## BiCuSe2 in Pnma
r2SCAN+D4 results
formation enthalpy: -0.31 eV per atom
lab value: BiCuSe2 (phase not stated): formation enthalpy -105.9 kJ/mol (298 K, EMF)

## orthorhombic BeCO3 in Ama2, orthorhombic
r2SCAN0 results
formation enthalpy: -2.08 eV per atom
lab value: BeCO3 (phase not stated): formation enthalpy -1025.1 kJ/mol (298.15 K)

## RbCaBi in Pnma
r2SCAN+rVV10 results
formation enthalpy: -0.86 eV per atom

## orthorhombic Bi2S2Se in Pnma, orthorhombic
r2SCAN+rVV10 results
formation enthalpy: -0.44 eV per atom

## orthorhombic F5Y in Cmmm, orthorhombic
DFT-PBE results
formation enthalpy: -2.70 eV per atom

## orthorhombic BrLuO2Sr in Cmcm, orthorhombic
DFT-PBE results
formation enthalpy: -2.81 eV per atom

## CsTlTa2O6 in Imma
DFT-r2SCAN results
formation enthalpy: -2.62 eV per atom

## rhombohedral Au3Rb3Sb2 in R-3m, rhombohedral
HSEsol results
formation enthalpy: -0.47 eV per atom

## rhombohedral Al3ClO4 in R-3, rhombohedral
r2SCAN+rVV10 results
formation enthalpy: -2.96 eV per atom

## tetragonal As2CoMn3 in P4/nmm, tetragonal
DFT-r2SCAN results
formation enthalpy: -0.35 eV per atom

## monoclinic Na4O4Pt in C2/m, monoclinic
DFT-r2SCAN results
formation enthalpy: -1.27 eV per atom

## triclinic Cl2HP in P-1, triclinic
r2SCAN+D4 results
formation enthalpy: -0.56 eV per atom

## monoclinic CrCu4F15 in C2/c, monoclinic
r2SCAN+U results
formation enthalpy: -1.96 eV per atom

## orthorhombic Cl2Fe2O in Fddd, orthorhombic
PBE+U results
formation enthalpy: -1.34 eV per atom

## hexagonal Be2U3 in P6/mmm, hexagonal
DFT-r2SCAN results
formation enthalpy: 0.15 eV per atom

## orthorhombic BCoRe in Pnma, orthorhombic
DFT-PBE results
formation enthalpy: -0.28 eV per atom

## monoclinic InN3SnZn in Cm, monoclinic
DFT-r2SCAN results
formation enthalpy: -0.06 eV per atom

## tetragonal BaLaNiO6Ru in I-4, tetragonal
DFT-r2SCAN results
formation enthalpy: -2.28 eV per atom

## monoclinic CrHO4V in Pm, monoclinic
r2SCAN+U+rVV10 results
formation enthalpy: -2.14 eV per atom

## TiInB in R-3m
DFT-r2SCAN results
formation enthalpy: -0.59 eV per atom

## GdPtAl2 in Cmcm
DFT-r2SCAN results
formation enthalpy: -1.03 eV per atom

## tetragonal LiLuMo2O8 in I-4, tetragonal
DFT-r2SCAN results
formation enthalpy: -2.59 eV per atom

## SrCeAlO4 in I4mm
DFT-r2SCAN results
formation enthalpy: -3.42 eV per atom

## orthorhombic FeO3Sc in Pnma, orthorhombic
r2SCAN+U results
formation enthalpy: -2.77 eV per atom

## monoclinic F12K2Mn3 in C2/m, monoclinic
r2SCAN+U results
formation enthalpy: -2.82 eV per atom

## monoclinic Cl4I2Mg3 in C2/m, monoclinic
r2SCAN+rVV10 results
formation enthalpy: -1.87 eV per atom

## NiAl3O6 in P1
r2SCAN+U results
formation enthalpy: -2.75 eV per atom

## CoFe2GeO6 in R3
r2SCAN+U results
formation enthalpy: -1.67 eV per atom

## rhombohedral AsFeMn2O6 in R3, rhombohedral
r2SCAN+U results
formation enthalpy: -1.78 eV per atom

## monoclinic Ca2P2S6 in P21/c, monoclinic
r2SCAN+rVV10 results
formation enthalpy: -1.26 eV per atom

## monoclinic O5Ti3 in C2/m, monoclinic
DFT-r2SCAN results
formation enthalpy: -3.21 eV per atom
lab value: O5Ti3 (A (low-temperature solid), C2/m): formation enthalpy -2459.2 kJ/mol, or -3.1859 eV/atom (298 K)

## orthorhombic AlGe2O6Rb in Cmcm, orthorhombic
r2SCAN+rVV10 results
formation enthalpy: -2.28 eV per atom